Calculated properties

| Compound | Symmetry | System | Functional | Remark | Result | experiment |
|---|---|---|---|---|---|---|
| NpOI | P4/nmm | - | mBEEF | - | max. atomic spin moment ms 3.976 μ_B | - |
| MoTlOCl4 | C2 | +3% uniaxial strain along [001] | PBEsol+SOC | - | max. atomic spin moment ms 0.769 μ_B; maximum absolute m_orb over all atomic sites 0.033 μ_B | - |
| TlFeO3 | R-3 | +0.75% shear strain between [1-100] and [11-20] | DFT (PBEsol) | - | max. atomic spin moment ms 1.917 μ_B; strain energy per atom 0.114 meV atom⁻¹; stress in shear 0.372 GPa | - |
| MoNa2F6 | P-31m | +1.5% biaxial strain in the (10-10) plane | r2SCAN meta-GGA | - | max. atomic spin moment ms 1.721 μ_B; strain energy per atom -19.45 meV atom⁻¹; mean in-plane stress σ∥ (positive = tensile) 0.749 GPa | - |
| TiMnPtTl | F-43m | - | HSE06 hybrid DFT | doubtful | max. atomic spin moment ms 4.120 μ_B | - |
| CoAg2I4 | P-42m | spins parallel | DFT-LDA | - | max. atomic spin moment ms 2.230 μ_B | - |
| MnRb2F4 | Fmmm | - | HSE06 hybrid DFT | - | max. atomic spin moment ms 4.620 μ_B | - |
| C10H24Cu2N4O8 | P-1 | - | r2SCAN+D3(BJ)+SOC | not the ground state | max. atomic spin moment ms 0.604 μ_B; maximum absolute m_orb over all atomic sites 0.043 μ_B | - |
| Mn2Na3SbO6 | C2/m | - | r2SCAN meta-GGA | - | max. atomic spin moment ms 4.501 μ_B | - |
| MnS | P42/mnm | at 7.5 GPa | HSE06 hybrid DFT | - | max. atomic spin moment ms 3.995 μ_B | MnS (α, Fm-3m) at ambient pressure: ordered moment 5 μB (for Mn, 4.2 K) |
| AgOsTaO6 | P312 | - | HSE06 hybrid DFT | - | max. atomic spin moment ms 1.752 μ_B | - |
| VBiF6 | R-3 | on the lattice of BiCrF6 | TASK | - | max. atomic spin moment ms 1.967 μ_B | - |
| VInCsCl6 | P312 | spins up-down-up-down | DFT (PBEsol) | - | max. atomic spin moment ms 2.458 μ_B; energy with respect to the calculation started from parallel spins 0.002 meV per V atom | - |
| AgCr2Se4 | Fd-3m | spins up-up-down-down | BEEF-vdW | - | max. atomic spin moment ms 2.857 μ_B; energy relative to the ferromagnetically initialized state 108.1 meV per Cr atom | - |
| UNaF6 | R-3 | - | PBEsol+SOC | - | max. atomic spin moment ms 0.837 μ_B; maximum absolute m_orb over all atomic sites 0.992 μ_B | - |
| V2FeS4 | C2/m | - | HSE06 hybrid DFT | doubtful: the cell isn't fully relaxed | max. atomic spin moment ms 3.589 μ_B | - |